Computed values

reaction RuO(Cp)* → RuO* + (Cp)* on Ru(10-15) by optB88-vdW//rev-vdW-DF2 (remark: the same calculation in rev-vdW-DF2 missed its lab check; the barrier may be too low, as DFT didn't follow the whole path) => activation barrier from the adsorbed reactant 0.28 eV
reaction Mo(Cp)* → Mo* + (Cp)* on Si-terminated hexagonal MoSi2(10-11) by RPBE//rev-vdW-DF2 (remark: only an estimate, as no saddle converged) => activation barrier from the adsorbed reactant 2.64 eV
formation of C2* and an adsorbed hydrogen atom from CHC* on silicon-terminated C49-type TiSi₂(021) (Miller indices for a < c < b) by RPBE//rev-vdW-DF2 => activation barrier from the adsorbed reactant 1.34 eV
the reaction RhCl(PF3)2* → Rh(PF3)2* + Cl* on Rh(111) precovered with 2.5 Cl per nm², 1.57 nm² cell by RPBE//rev-vdW-DF2 (remark: it may split as it lands) => activation barrier from the adsorbed reactant 0.05 eV
decomposition of adsorbed Mo(CH₂CHCH₂)(CH₂CHCH) to adsorbed Mo(CH₂CHCH₂) and adsorbed CH₂CHCH on the Mo(110) surface by optB88-vdW//rev-vdW-DF2 (remark: the same calculation in rev-vdW-DF2 missed its lab check; the barrier may be too low, as DFT didn't follow the whole path) => activation barrier from the adsorbed reactant 0.90 eV
the reaction CHOH* → CH* + OH* on N-terminated ε-TaN(10-11) by optB88-vdW//rev-vdW-DF2 (remark: the same calculation in rev-vdW-DF2 missed its lab check) => activation barrier from the adsorbed reactant 0.01 eV
reaction Ni(CH2CHCH2)(Cp)* → Ni(Cp)* + CH2CHCH2* on Al/Ni-terminated NiAl(110) precovered with 2.1 CH2CHCH2 per nm², cell cross-section 0.94 nm^2 by RPBE//rev-vdW-DF2 (remark: DFT didn't follow the whole path; the reactant is unbound in this method, so this means little) => activation barrier from the adsorbed reactant 1.47 eV
reaction CH3CH2CH2CH3* → CH3CH2CH2CH2* + H* on Si-terminated ZrSi2(021) (axes c < a < b) by optB88-vdW//rev-vdW-DF2 (remark: the same calculation in rev-vdW-DF2 missed its lab check; the barrier may be too low, as DFT didn't follow the whole path) => activation barrier from the adsorbed reactant 1.35 eV, energy of the transition state relative to the gas-phase reactant 0.89 eV
reaction AlH2(iPr-amd)* → AlH(iPr-amd)* + H* on Cu(111), iPr-amd: N,N'-diisopropylacetamidinate by rev-vdW-DF2 (remark: this method missed its lab check) => activation barrier from the adsorbed reactant 0.02 eV, energy of the transition state relative to the gas-phase reactant -1.76 eV
reaction CO2* → CO* + O* on Si-terminated CoSi2(111) precovered with 3.6 CO per nm², cell cross-section 1.12 nm^2 by rev-vdW-DF2 (remark: this method missed its lab check on clean surfaces' barriers) => activation barrier from the adsorbed reactant 0.83 eV, reverse activation barrier from the separately adsorbed products 0.25 eV, energy of the transition state less that on the clean surface, both relative to the gas -0.15 eV
the reaction cyclo[CH2CH2CH2CHCH]* → cyclo[CH2CH2CHCHCH]* + H* on Al-terminated Al3Ti(110) by rev-vdW-DF2 (remark: this method missed its lab check) => activation barrier from the adsorbed reactant 1.06 eV, energy of the transition state relative to the gas-phase reactant 0.53 eV
surface reaction SiH₃N(CH₃)₂_ads → N(CH₃)₂_ads + SiH₃_ads on TaSi₂(101̄2), Si termination by r2SCAN+rVV10//rev-vdW-DF2 (remark: the same calculation in rev-vdW-DF2 missed its lab check; the saddle has no imaginary mode on a rigid slab) => activation barrier from the adsorbed reactant 0.37 eV, energy of the transition state relative to the gas-phase reactant -1.46 eV
decomposition of adsorbed CHCO to adsorbed CH and adsorbed CO on the Ir(211) surface by r2SCAN+rVV10//rev-vdW-DF2 (remark: the same calculation in rev-vdW-DF2 missed its lab check) => activation barrier from the adsorbed reactant 0.60 eV
reaction Mo(N(CH3)2)(NH)* → Mo(HN(CH3)2)N* on Mo/N-terminated β-Mo2N(001) by RPBE//rev-vdW-DF2 => activation barrier from the adsorbed reactant 1.68 eV
surface reaction SiN(C(CH₃)(NCH₃))(CH₃)(ads) → Me-amd(ads) + Si(ads) on Ni(111), Me-amd: N,N'-dimethylacetamidinate by optB88-vdW//rev-vdW-DF2 (remark: the same calculation in rev-vdW-DF2 missed its lab check) => activation barrier from the adsorbed reactant 0.32 eV
cyclo[CCHCH(O)CHCH]_ad → CHCH(O)CHCHC_ad on the (110) surface of W by r2SCAN+rVV10//rev-vdW-DF2 (remark: the same calculation in rev-vdW-DF2 missed its lab check) => activation barrier from the adsorbed reactant 0.41 eV
reaction Al(CH3CH(CH2)CH3)2(Me-amd)* → Al(CH3CH(CH2)CH3)(Me-amd)* + CH3CH(CH2)CH3* on Al-terminated RuAl(100), Me-amd: N,N'-dimethylacetamidinate by r2SCAN+rVV10//rev-vdW-DF2 (remark: the same calculation in rev-vdW-DF2 missed its lab check) => activation barrier from the adsorbed reactant 0.68 eV, energy of the transition state relative to the gas-phase reactant -1.26 eV
elementary step SiH₃N(C(CH₃)(NCH₃))(CH₃)* → SiH₂N(C(CH₃)(NCH₃))(CH₃)* + H* on NiSi(111) with mixed Ni/Si termination by r2SCAN+rVV10//rev-vdW-DF2 (remark: the same calculation in rev-vdW-DF2 missed its lab check; the barrier may be too low, as DFT didn't follow the whole path; it probably has a faster way to split) => activation barrier from the adsorbed reactant 0.09 eV, energy of the transition state relative to the gas-phase reactant -2.64 eV
surface decomposition of Al(CH₃)ClI* to Al(CH₃)I* + Cl* on the Al termination of θ-CuAl₂(001) by RPBE//rev-vdW-DF2 => activation barrier from the adsorbed reactant 0.34 eV, energy of the transition state relative to the gas-phase reactant -0.71 eV
reaction Ni(Me-amd)* → Ni(CH3NC(CH2)NCH3)* + H* on Si-terminated NiSi2(111), Me-amd: N,N'-dimethylacetamidinate by r2SCAN+rVV10//rev-vdW-DF2 (remark: the same calculation in rev-vdW-DF2 missed its lab check) => activation barrier from the adsorbed reactant 1.57 eV
elementary step *SiHOC(CH₃)(CHC(CH₃)(O)) → *acac + *SiH over IrSi(011) (Si-terminated, cell with b < a < c), acac: acetylacetonate by rev-vdW-DF2 (remark: this method missed its lab check; a much lower path may exist) => activation barrier from the adsorbed reactant 1.32 eV